DFT results

Q: What does MS0 give for Al$_3$P$_2$As in Imm2 (remark: doubtful)?
A: The mean electron mass is 0.33 m_e.

Q: What does EV93 give for Cd2HgZn3S6 in P3m1?
A: The mean electron mass is 0.19 m_e.

Task: estimate the SG4 result for Sc$_2$YLa$_5$O$_{12}$ in P1.
Answer: mean electron mass 0.69 m_e

Q: What does mTASK give for Al$_2$Cd$_3$Te$_6$ in R3?
A: The mean electron mass is 0.23 m_e.

Task: estimate the r²SCAN result for Rb2CaSnO4 in P2/m.
Answer: mean electron mass 0.34 m_e

Q: What does r²SCAN give for K$_3$H$_2$F in Immm?
A: The mean electron mass is 0.69 m_e.

Task: estimate the r2SCAN+D3(BJ) result for Hf2Se4IBr3 in P1.
Answer: mean electron mass 0.62 m_e

Task: estimate the GGA-PBEsol result for WZnMgCaO$_6$ in R3.
Answer: mean electron mass 1.92 m_e

Q: What does GGA-PBEsol give for Sr$_2$Ge in Fm$\bar{3}$m (remark: doubtful: the gap is so narrow that the bands may be inverted)?
A: The mean electron mass is 0.52 m_e.

Task: estimate the mBJ result for HgCa$_3$F$_8$ in Pm$\bar{3}$m.
Answer: mean electron mass 1.19 m_e

Q: What does HSEsol give for ordered Cs$_{0.5}$Rb$_{1.5}$S in P$\bar{4}$m2?
A: The mean electron mass is 0.35 m_e.

Task: estimate the LDA result for AgScSe$_2$ in P$\bar{4}$2$_1$m.
Answer: mean electron mass 0.74 m_e

Q: What does rMS-RPBEl give for LiTiRhPb in F-43m (remark: doubtful)?
A: The mean electron mass is 7.74 m_e.

Task: estimate the LDA result for ordered In$_{0.5}$Al$_{0.5}$S in Cm.
Answer: mean electron mass 0.19 m_e

Task: estimate the r²SCAN result for Al$_6$PAs$_5$ in C222.
Answer: mean electron mass 0.31 m_e

Q: What does optB88-vdW give for ScYSe$_2$O$_6$F$_2$ in Pm (remark: doubtful)?
A: The mean electron mass is 2.02 m_e.